1. B dopant on the Al sublattice at the (10-10)-plane 180° domain wall in wurtzite AlN, inversion domain boundary of zigzag IDB* type, charge state 0, wall area per defect 93 Å², wall advancing as a flat plane: PBEsol on r2SCAN+rVV10 geometries (remark: not checked against measurements) activation energy for the domain wall to step through the defect (easier direction) 2.656 eV, ΔE‡ of the domain-wall step through the defect, harder direction 2.698 eV, Ea for domain-wall motion past the defect (overall, easy direction) 3.008 eV, largest overall uphill energy for the domain wall to get past the defect, harder of the two directions 3.008 eV, activation energy for motion of an equal area of pristine domain wall 2.868 eV
2. gas-phase dissociation In(acac)3 → In(acac)2 + acac, acac: acetylacetonato: ωB97M-V//ωB97X-D3(BJ) (remark: not checked against measurements) bond cleavage energy at 0 K 3.86 eV
3. gas-phase reaction AsEt2 → AsEt + Et: ωB97M(2)//PBE0-D3(BJ) bond dissociation enthalpy at 298 K 245.8 kJ mol⁻¹
4. a-InGaZnO (In:Ga:Zn = 5:1:6), Ga atom (bonded to 4 O; 3.15 Å from the defect) at interstitial H (charge -1; as H on metal; nearest metals In at 1.9 Å, Zn at 1.9 Å, Zn at 2.4 Å, In at 2.5 Å and Ga at 3.2 Å): LAK on r2SCAN geometries (remark: such values missed their lab check; a learned potential made the glass; usually not the lowest form at this charge) nuclear quadrupole coupling constant C_Q of ⁷¹Ga -18.3 MHz
5. hafnon (hafnium silicate), vacancy on the Hf sublattice, charge -1, spin 1/2, about C1 symmetry, nucleus: Hf with 8 O at 2.10 to 2.26 Å, 4.55 Å from the atom with the most spin: r2SCAN on HSE06 geometries (remark: this charge is never the stable one) atomic spin population (Voronoi partitioning) -0.001 electrons
6. HCOOH* → COOH* + H* on Mo(110) already carrying 6.2 × 10¹⁴ O adatoms/cm², simulation cell of 1.12 nm² in the surface plane: RPBE//rev-vdW-DF2 (remark: not checked against measurements; the layer rearranges into a higher form than its reference, and a lower one may exist) energy change of the surface reaction, each species adsorbed on its own -0.59 eV
7. amorphous InGaZnO4 generated with a cooling rate of 270 K/ps, O atom (bonded to 2 In and 1 Ga; to 3 In and 1 Ga without the defect; 3.11 Å from the defect) at an O vacancy (charge 0; the missing O was bonded to 2 In and 1 Ga; nearest metals In at 1.7 Å, In at 1.8 Å, Ga at 2.4 Å, Ga at 3.5 Å and In at 3.7 Å): HSE06 on r2SCAN geometries (remark: such values missed their lab check; a learned potential made the glass; includes a lasting rearrangement of the glass) nuclear quadrupole coupling constant C_Q of ¹⁷O 4.14 MHz
8. alpha-alumina (R-3c), Rh-for-Al substitution, μ_tot(q = 0) = 0 μB, μ_tot(q = -1) = 1 μB: HISS (remark: the carrier changes its orbital on the way; such barriers missed their lab check, and real ones can be far lower) non-radiative electron-capture barrier by Marcus theory, starting from charge state 0 0.56 eV
9. β-ZrF4(100), reaction Zr* + F* + SiI4(g) → ZrI* + SiFI3(g) at a top Zr atom (originally bonded to 6 F), 1.54 nm² cell: HSE06-D3(BJ)//r2SCAN+rVV10 (remark: not checked against measurements) ΔE_uptake of the ligand -0.15 eV
10. gas-phase dissociative ionization e⁻ + InMe(CF3) → InMe⁺ + CF3 + 2 e⁻: ωB97M-V//ωB97X-D3(BJ) (remark: not checked against measurements) thermodynamic energy threshold E_thr at 0 K 8.67 eV
11. L1₂-ordered Pt3Ag: r2SCAN + Boltzmann transport with electron-phonon scattering (remark: this method missed its lab check on Hall coefficients for a constant mean free path) ordinary Hall coefficient for ωcτ ≪ 1 at 295 K (RH < 0 for electrons) -1.89 ×10⁻¹⁰ m³/C, phonon-limited Hall mobility μH at 295 K 21 cm²/Vs
12. CHNH* → CNH* + H* on the Si-terminated Mo3Si(110) surface: rev-vdW-DF2 (remark: not checked against measurements) energy change of the surface reaction, each species adsorbed on its own 0.73 eV